PbTa7O9 in P4/mmm
functional: r²SCAN
density: 12.45 g/cm³
mean distance to the nearest neighbour: 2.134 Å
lattice constant a: 4.181 Å
lattice constant c: 12.35 Å
mean distance from the Pb site to its 12 nearest neighbours: 2.884 Å

Ti3HfSi2 in Fmm2
functional: r²SCAN
density: 6.444 g/cm³
mean distance to the nearest neighbour: 2.609 Å
lattice constant a: 4.989 Å
lattice constant b: 8.924 Å
lattice constant c: 8.757 Å
mean distance from the Hf site to its 15 nearest neighbours: 3.034 Å

Co6PdFe2 in C2/m
functional: GGA-PBEsol
density: 9.463 g/cm³
mean distance to the nearest neighbour: 2.445 Å
lattice constant a: 7.941 Å
lattice constant b: 3.539 Å
lattice constant c: 7.536 Å
β of the conventional cell: 108.7 °

CrVHf4N4 in Cm
functional: r²SCAN
density: 11.79 g/cm³
mean distance to the nearest neighbour: 2.072 Å
lattice constant a: 9.862 Å
lattice constant b: 4.535 Å
lattice constant c: 6.113 Å
β of the conventional cell: 115.9 °

Sn2Pt5Sc in I4/mmm
functional: r²SCAN
density: 15.29 g/cm³
mean distance to the nearest neighbour: 2.798 Å
lattice constant a: 4.234 Å
lattice constant c: 15.24 Å
mean distance from the Sn site to its 12 nearest neighbours: 2.900 Å

C4H6N2Se3 in P21/c
functional: HSE06+D3
density: 2.543 g/cm³
mean distance to the nearest neighbour: 1.300 Å
lattice constant a: 9.775 Å
lattice constant b: 22.68 Å
lattice constant c: 7.743 Å
β of the conventional cell: 103.9 °

Ga2SeS in Cm
functional: r2SCAN+D3(BJ)
density: 4.473 g/cm³
mean distance to the nearest neighbour: 2.383 Å
lattice constant a: 10.02 Å
lattice constant b: 3.694 Å
lattice constant c: 5.242 Å
β of the conventional cell: 106.7 °

Zr2Sr3Se7 in I4/mmm
functional: r²SCAN
density: 4.726 g/cm³
mean distance to the nearest neighbour: 2.767 Å
lattice constant a: 5.206 Å
lattice constant c: 25.88 Å
mean distance from the Zr site to its 5 nearest neighbours: 2.605 Å

Zr2TaHfGe2 in P4mm
functional: r²SCAN
density: 10.07 g/cm³
mean distance to the nearest neighbour: 2.705 Å
lattice constant a: 3.854 Å
lattice constant c: 7.628 Å
mean distance from the Zr site to its 8 nearest neighbours: 2.794 Å

GeTl2S4 in C2/m
functional: r²SCAN
density: 6.146 g/cm³
mean distance to the nearest neighbour: 2.584 Å
lattice constant a: 13.37 Å
lattice constant b: 4.004 Å
lattice constant c: 6.670 Å
β of the conventional cell: 112.7 °

Bi2Pb2Se5 in P-3m1
functional: r2SCAN+rVV10
density: 7.973 g/cm³
mean distance to the nearest neighbour: 2.940 Å
lattice constant a: 4.287 Å
lattice constant c: 32.12 Å
mean distance from the Se site to its first shell of neighbours: 3.024 Å

Rb2HgF6 in Fm-3m, -1.6% uniaxial strain along [001]
functional: r²SCAN
density: 5.037 g/cm³
mean distance to the nearest neighbour: 2.299 Å
shortest distance from Hg to its first shell of neighbours: 2.061 Å
longest distance from Hg to its first shell of neighbours: 2.110 Å
mean transverse strain: 0.938 %

BaP in P-6m2
functional: r²SCAN
density: 4.119 g/cm³
mean distance to the nearest neighbour: 2.827 Å
lattice constant a: 5.082 Å
lattice constant c: 6.068 Å
mean distance from the P site to its first shell of neighbours: 2.337 Å

InFe7N2 in P4/mmm
functional: GGA-PBEsol
density: 8.240 g/cm³
mean distance to the nearest neighbour: 2.026 Å
lattice constant a: 3.807 Å
lattice constant c: 7.422 Å
mean distance from the Fe site to its first shell of neighbours: 2.243 Å

C2HgN2Se2 in Cmce
functional: r2SCAN+D3(BJ)
density: 4.484 g/cm³
mean distance to the nearest neighbour: 1.585 Å
lattice constant a: 6.364 Å
lattice constant b: 13.05 Å
lattice constant c: 7.323 Å
mean distance from the Se site to its first shell of neighbours: 2.208 Å

Pt4CoFe3 in C2/m
functional: GGA-PBEsol
density: 15.71 g/cm³
mean distance to the nearest neighbour: 2.640 Å
lattice constant a: 8.329 Å
lattice constant b: 3.788 Å
lattice constant c: 7.575 Å
β of the conventional cell: 117.1 °